amorphous 1:1:4 indium-gallium-zinc oxide, Zn atom (bonded to 5 O; to 4 O without the defect; 3.79 Å from the defect) at an O vacancy with one H 4.2 Å away (charge -1; as H on metal; the missing O was bonded to 1 In and 3 Zn; the metals nearest to the vacant site are Ga at 1.5 Å, In at 1.8 Å, Zn at 2.5 Å, Zn at 2.6 Å and Zn at 3.3 Å) | LAK on r2SCAN geometries (remark: such values missed their lab check; a learned potential made the glass; metals trap two of the electrons, and in HSE06 such forms are almost never as stable as charge +1) | zinc-67 quadrupolar coupling C_Q 16.3 MHz
a-GaZnO (Ga:Zn = 1:5), Zn atom (bonded to 4 O at 1.91 to 2.08 Å) (the lower in coupling of 2 such), pristine structure from quench run 4 | HSE06 on r2SCAN geometries (remark: such values missed their lab check; a learned potential made the glass) | zinc-67 quadrupolar coupling C_Q 24.8 MHz
low-density amorphous structure of InGaZnO4 at 5.24 grams per cubic centimetre, Zn atom (bonded to 5 O; to 4 O without the defect; 3.78 Å from the defect) at an O vacancy holding one H (charge -1; as H on metal; the missing O was bonded to 2 In and 1 Zn; nearest metals In at 1.5 Å, In at 1.8 Å, Zn at 2.1 Å, Ga at 3.3 Å and Zn at 3.5 Å) | r2SCAN (remark: such values missed their lab check; a learned potential made the glass; it may ionize in a larger cell; metals trap two of the electrons, and in HSE06 such forms are almost never as stable as charge +1) | zinc-67 quadrupolar coupling C_Q -21.1 MHz | electric-field-gradient (EFG) asymmetry η 0.67
a-InZnO (In:Zn = 2:1), Zn atom (bonded to 4 O; to 5 O without the defect; 2.45 Å from the defect) at interstitial H (charge -1; as H on metal; nearest metals Zn at 1.7 Å, In at 2.0 Å, Zn at 2.5 Å, In at 3.1 Å and In at 3.3 Å) | HSE06 on r2SCAN geometries (remark: such values missed their lab check; a learned potential made the glass; usually not the lowest form at this charge; includes a lasting rearrangement of the glass) | zinc-67 quadrupolar coupling C_Q -34.6 MHz
amorphous 3:1:1 indium-gallium-zinc oxide, Zn atom (bonded to 4 O; 3.81 Å from the defect) at interstitial H (charge -1; as H on metal; nearest metals In at 1.9 Å, In at 1.9 Å, Ga at 3.2 Å, Ga at 3.3 Å and Ga at 3.3 Å) | r2SCAN (remark: such values missed their lab check; a learned potential made the glass; usually not the lowest form at this charge) | zinc-67 quadrupolar coupling C_Q 33.7 MHz | electric-field-gradient (EFG) asymmetry η 0.60
amorphous 5:1:6 indium-gallium-zinc oxide, Zn atom (bonded to 4 O; 2.97 Å from the defect) at interstitial H (charge -1; as a hydroxyl; nearest metals Zn at 2.3 Å, Zn at 2.4 Å, Zn at 2.5 Å, In at 2.5 Å and Zn at 2.8 Å) | LAK on r2SCAN geometries (remark: such values missed their lab check; a learned potential made the glass; it may ionize in a larger cell; metals trap two of the electrons, and in HSE06 such forms are almost never as stable as charge +1) | zinc-67 quadrupolar coupling C_Q 20.3 MHz
a-GaZnO (Ga:Zn = 1:2), Zn atom (bonded to 4 O at 1.85 to 2.09 Å), pristine structure from quench run 5 | HSE06 on r2SCAN geometries (remark: such values missed their lab check; a learned potential made the glass) | zinc-67 quadrupolar coupling C_Q 27.8 MHz
amorphous Ga-Zn oxide (Ga:Zn = 2:1), Zn atom (bonded to 3 O; to 4 O without the defect; 2.57 Å from the defect) at an O vacancy (charge 0; the missing O was bonded to 2 Ga and 2 Zn; nearest metals Ga at 1.6 Å, Ga at 1.8 Å, Zn at 2.5 Å, Zn at 2.6 Å and Zn at 2.8 Å) | LAK on r2SCAN geometries (remark: such values missed their lab check; a learned potential made the glass) | zinc-67 quadrupolar coupling C_Q 55.6 MHz
a-InZnO (In:Zn = 1:2), Zn atom (bonded to 4 O; 3.52 Å from the defect) at interstitial H (charge -1; as H on metal; nearest metals Zn at 1.6 Å, In at 1.8 Å, Zn at 2.4 Å, Zn at 2.9 Å and Zn at 3.1 Å) | HSE06 on r2SCAN geometries (remark: such values missed their lab check; a learned potential made the glass; usually not the lowest form at this charge) | zinc-67 quadrupolar coupling C_Q 23.6 MHz
a-InZnO (In:Zn = 1:1), Zn atom (bonded to 4 O; 3.69 Å from the defect) at an O vacancy (charge +2; the missing O was bonded to 1 In and 2 Zn; nearest metals Zn at 2.1 Å, Zn at 2.1 Å, In at 2.5 Å, In at 3.4 Å and Zn at 3.5 Å) | LAK on r2SCAN geometries (remark: such values missed their lab check; a learned potential made the glass) | zinc-67 quadrupolar coupling C_Q 24.9 MHz
a-InZnO (In:Zn = 1:5), Zn atom (bonded to 3 O; 3.75 Å from the defect) at an O vacancy (charge +2; the missing O was bonded to 4 Zn; nearest metals Zn at 2.1 Å, Zn at 2.4 Å, Zn at 2.5 Å, Zn at 3.1 Å and Zn at 3.2 Å) | LAK on r2SCAN geometries (remark: such values missed their lab check; a learned potential made the glass; includes a lasting rearrangement of the glass) | zinc-67 quadrupolar coupling C_Q 52.9 MHz
amorphous In-Ga-Zn oxide (In:Ga:Zn = 1:4:1), Zn atom (bonded to 5 O; to 4 O without the defect; 3.37 Å from the defect) at an O vacancy (charge +2; the missing O was bonded to 1 In, 1 Ga and 1 Zn; nearest metals Ga at 2.0 Å, Zn at 2.3 Å, In at 2.8 Å, Ga at 3.1 Å and Zn at 3.1 Å) | HSE06 on r2SCAN geometries (remark: such values missed their lab check; a learned potential made the glass; includes a lasting rearrangement of the glass) | zinc-67 quadrupolar coupling C_Q -13.0 MHz